Compound; Symmetry; System; Method; Remark; Result
α-quartz SiO2; -; H_i–V_Si center, total magnetic moment 1 μB for q = -2 and 0 μB for q = -3, metastable configuration at q = -2; DD-r2SCAN; "one charge is never the lowest (negative U); an unsure charge correction; such values missed their lab check"; "relaxation energy (charge -2, from the geometry of charge -3) 1.44 eV; Huang Rhys factor (charge -2, from the geometry of charge -3) 32; effective phonon energy (charge -2, along the -2/-3 configuration coordinate) 38 meV; relaxation energy (charge -3, from the geometry of charge -2) 1.47 eV; Huang Rhys factor (charge -3, from the geometry of charge -2) 30; effective phonon energy (charge -3, along the -2/-3 configuration coordinate) 41 meV"
amorphous Ga-Zn oxide (Ga:Zn = 1:1); -; Zn atom (bonded to 4 O at 1.91 to 2.01 Å), defect-free, quenched sample 7; LAK on r2SCAN geometries; "such values missed their lab check; a learned potential made the glass"; quadrupole coupling C_Q of ⁶⁷Zn 19.2 MHz
hydroxylated (-111) facet of m-HfO2 bearing 2.3 terminal and 2.3 bridging OH groups plus 2.3 adsorbed H2O per nm²; -; C atom (bonded to 3 H and C) of intact adsorbed EtOH, θ = 0.76 nm⁻²; r2SCAN+rVV10; -; "bond length C-H 1.09 Å; bond length C-C 1.51 Å; height above the adsorbate-free surface's top heavy atom 2.7 Å"
Cu; Fm-3m; ordered alloy with Ge on 1 of 16 Cu sites, neutral Cu15Ge cell of symmetry Im-3m, in tension along [110], other stresses relaxed; PBEsol; -; "true tensile stress (at 8.1% tensile strain) 4.92 GPa; true tensile stress (at 8.8% tensile strain) 4.75 GPa; true tensile stress (at 10% tensile strain) 4.32 GPa"